According to HSE06, CrCuO4 in Cmcm, orthorhombic (-0.8% uniaxial strain along [100]) has a largest spin moment on one atom of 0.781 μB.

According to r2SCAN, PbSn4 in P-3m1, trigonal (on the lattice of In4Pb) has a density of states within about 0.2 eV of the Fermi level of 0.496 states/eV per atom.